Computed values

Task: estimate the scalar-relativistic Hartree-Fock result for a pair of neutral Be and P atoms in vacuum (lowest state found, impact parameter b = 0, vs. E_cm) (remark: not checked against measurements).
Answer: distance of closest approach at 1 eV 1.618 Å, distance of closest approach at 3 eV 1.486 Å, distance of closest approach at 10 eV 1.231 Å, distance of closest approach at 30 eV 0.938 Å, distance of closest approach at 100 eV 0.631 Å and distance of closest approach at 300 eV 0.4305 Å

Task: estimate the scalar-relativistic LDA result for a pair of neutral He and Si atoms in vacuum (lowest state found, impact parameter b = 0, vs. E_cm) (remark: not checked against measurements).
Answer: distance of closest approach at 1 eV 1.444 Å, distance of closest approach at 3 eV 1.209 Å, distance of closest approach at 10 eV 0.963 Å, distance of closest approach at 30 eV 0.749 Å, distance of closest approach at 100 eV 0.520 Å and distance of closest approach at 300 eV 0.3153 Å

Q: What does scalar-relativistic r2SCAN give for a pair of neutral Te and Ta atoms in vacuum (lowest state found, impact parameter b = 0, vs. E_cm) (remark: not checked against measurements)?
A: The distance of closest approach at 300 eV is 0.995 Å, the distance of closest approach at 1000 eV is 0.744 Å and the distance of closest approach at 3000 eV is 0.548 Å.

Task: estimate the scalar-relativistic LDA result for a pair of neutral Sb and Re atoms in vacuum (lowest state found, impact parameter b = 0, vs. E_cm) (remark: not checked against measurements).
Answer: distance of closest approach at 300 eV 0.994 Å, distance of closest approach at 1000 eV 0.746 Å and distance of closest approach at 3000 eV 0.551 Å